Computed values

AlAs (space group F-43m), manganese on the aluminum sublattice at the Al-core 90° Shockley partial dislocation, Burgers vector 1/6⟨112⟩, line along ⟨110⟩, glide plane (111), core structure: glide set, with the double-period reconstruction, one defect per 16.1 Å of line / r²SCAN (remark: this method missed its lab check in Si; includes the potential of a charged line, which depends on the cell) / dislocation binding energy for a Fermi level 0.78 eV above the valence band maximum, positive if attractive 0.95 eV / dislocation binding energy for a Fermi level 1.29 eV above the valence band maximum, positive if attractive 0.07 eV
GaN (space group P63mc), Ni on Ga's site at the threading edge (a-type) dislocation, Burgers vector 1/3⟨11-20⟩, line along [0001], glide plane (1-100), core structure: 8 ring, one defect per 10.4 Å of line / HSE06 on r2SCAN geometries (remark: the same calculation in r2SCAN missed its lab check in Si; the clean core has a lower form, which was corrected for) / dislocation binding energy for a Fermi level 0.65 eV above the valence band maximum, positive if attractive 0.90 eV / dislocation binding energy for a Fermi level 2.84 eV above the valence band maximum, positive if attractive 1.06 eV
SiC (space group F-43m), P on C's site at the perfect screw dislocation, Burgers vector 1/2⟨110⟩, line along ⟨110⟩, core structure: glide set, reconstructed with a double period, one defect per 12.3 Å of line / r²SCAN (remark: this method missed its lab check in Si) / dislocation binding energy for a Fermi level 0.28 eV above the valence band maximum, positive if attractive 1.43 eV / dislocation binding energy for a Fermi level 1.72 eV above the valence band maximum, positive if attractive 1.43 eV
GaP (space group F-43m), Li interstitial at the perfect screw dislocation, Burgers vector 1/2⟨110⟩, line along ⟨110⟩, core structure: glide set, reconstructed with a double period, one defect per 15.4 Å of line / r²SCAN (remark: this method missed its lab check in Si) / dislocation binding energy with the Fermi level at the middle of the band gap, positive if attractive, defect charge +1 in the bulk and -1 at the dislocation core 0.85 eV / defect–dislocation interaction energy at defect charge q = +1, with attraction counted as positive 0.53 eV
Si (space group Fd-3m), interstitial F at the perfect screw dislocation, Burgers vector 1/2⟨110⟩, line along ⟨110⟩, core structure: glide set, reconstructed with a double period, one defect per 15.4 Å of line / HSE06 on r2SCAN geometries (remark: the same calculation in r2SCAN missed its lab check) / dislocation binding energy for a Fermi level 0.22 eV above the valence band maximum, positive if attractive 1.26 eV / dislocation binding energy for a Fermi level 0.95 eV above the valence band maximum, positive if attractive 1.29 eV
InP (space group F-43m), indium on the phosphorus sublattice at the P-core 90° Shockley partial dislocation, Burgers vector 1/6⟨112⟩, line along ⟨110⟩, glide plane (111), core structure: glide set, with the double-period reconstruction, one defect per 16.7 Å of line / r²SCAN (remark: this method missed its lab check in Si) / dislocation binding energy for a Fermi level 0.49 eV above the valence band maximum, positive if attractive 2.03 eV / dislocation binding energy for a Fermi level 1.03 eV above the valence band maximum, positive if attractive 2.27 eV